Computed values

At the RPBE level, half-Heusler HfNiSn in F-43m shows an elastic constant C33 of 224 GPa, an elastic constant C44 of 70.2 GPa and an elastic constant C66 of 70.2 GPa.